Computed values

When rhombohedral In3SnO6 (R-3) is calculated with r²SCAN, the net magnetization is 0.00 Bohr magnetons per atom.

We ran HSE on bixbyite holmium(III) oxide (remark: 4f levels left out) and found that its theoretical VBM–CBM gap is 5.53 eV. In the lab, it shows a band gap of 5.3 eV.

We ran r²SCAN on rhombohedral Ba2LaSbO6 (R-3) and found that its r2SCAN phonon thermal conductivity κph in the direction of best heat conduction at 300 K is 1.19 W/m·K.

We ran Boltzmann equation in r2SCAN, with Pt's mass set to 24.3 on orthorhombic MgZnPtO4 (Imma) (temperature: 300, mass of: Pt, mass: 24.3) and found that its average lattice thermal conductivity at 300 K (BTE, r2SCAN) with the atomic mass of one element changed is 23.26 W/m·K, its phonon thermal conductivity κph in the highest-κ direction at 300 K, from the Boltzmann equation with r2SCAN and a modified mass for one element is 27.53 W/m·K, its lattice thermal conductivity along the least conductive direction at 300 K (BTE, r2SCAN, one element's atomic mass modified) is 20.20 W/m·K, its ratio of κph along the most conductive direction to that along the least conductive at 300 K with one element assigned a different mass (Boltzmann transport, r²SCAN meta-GGA) is 1.36, its isotopically pure average lattice thermal conductivity at 300 K (r2SCAN, BTE, one element's mass changed) is 23.86 W/m·K and its average phonon linewidth-to-frequency ratio at 300 K from the r2SCAN Boltzmann transport equation with the mass of one element modified is 0.90 %.

We ran HSE on orthorhombic ZrSnO4 (Cmmm) and found that its ΔEf is -2.61 eV/atom.

We ran perturbation theory (r2SCAN) on rhombohedral BaPb3Te4 (R-3m) (temperature: 600, bands: hse06, carriers: holes, doping: 19) and found that its ion-clamped dielectric constant passed to AMSET is 13.6.

We ran r²SCAN on the (100) surface of RhNbO4 (I41md) and found that its ionisation energy is 6.29 eV.

When La4HgTe3 (Cmmm) is calculated with r2SCAN+rVV10, the net magnetization is 0.00 Bohr magnetons per atom.